[HISS] ZrTaSnTe6 (P1): DOS near E_F (about ±0.4 eV) = 0.289 states/eV per atom
[HSE06] CCaFO3Rb (11-20) (#187), film thickness 7.7 Å: average nearest-neighbor distance = 1.793 Å, slab thickness d between the centres of the outermost atoms = 7.192 Å, min. internuclear distance = 1.259 Å
[optB88-vdW] δ-NW (#187), Ru replacing W, on 1 of 18 sublattice sites: DOS near E_F (about ±0.4 eV) = 0.460 states/eV per atom
[OFR2] Pd2Pt9V (#123): DOS near E_F (about ±0.4 eV) = 1.312 states/eV per atom
[r²SCAN+SOC] GeMgTa (#129): DOS near E_F (about ±0.2 eV) = 0.370 states/eV per atom
[LDA] TaSn3S4Se4 (Pm), sheet, 3 layers (remark: doubtful): DOS near E_F (about ±0.2 eV) = 0.231 states/eV per atom
[vdW-DF3-opt2] AgCuSb (001) (#129), film thickness 12.6 Å (remark: doubtful): DOS near E_F (about ±0.2 eV) = 0.461 states/eV per atom
[r2SCAN] BaBi3 (311) (#221), film thickness 7.6 Å (remark: doubtful): DOS near E_F (about ±0.2 eV) = 0.504 states/eV per atom
[HSE06] Na2PdS2 (#36), O replacing S (5-fold site), on 1 of 20 sublattice sites: calculated largest gap near E_F = 2.095 eV, calculated gap between the highest occupied and lowest unoccupied levels = 2.095 eV
[GW (G0W0@PBEsol)] ordered HfS1.5Se0.5 (#156), neutral S antisite on the Se site, 24-site supercell: calculated largest gap near E_F = 1.612 eV, calculated gap between the highest occupied and lowest unoccupied levels = 1.612 eV
[N12-SX] AgInTe2 (010) (#33), film thickness 13.6 Å: CBM depth below vacuum = 3.7 eV
[r²SCAN+D3(BJ)-ATM] Hf4S5Se3 (P3m1), neutral Se vacancy (site 1 of 3), 36-atom cell, from the pure elements: formation enthalpy = 3.9 eV
[r²SCAN+rVV10] Ba2CdSe3 (#62): calculated largest gap near E_F = 2.154 eV, calculated gap between the highest occupied and lowest unoccupied levels = 2.154 eV
[r²SCAN+rVV10] CrN4NbTi2 (#160), neutral vacant N site (next to 6 Ti), 32-site supercell: DOS near E_F (about ±0.4 eV) = 0.373 states/eV per atom, spin polarisation near the Fermi level = 5.94 %, maximum local spin moment = 2.479 μB
[optPBE-vdW] BaAu5 (P6/mmm), (10-10) surface, 16.0 Å film (remark: doubtful: it includes the strain energy of another functional's geometry): surface energy γ = 0.9 J/m^2
[HSE06] In2MnS6Zr2 (#12) (remark: not the ground state): formation energy per atom = -1.3 eV/atom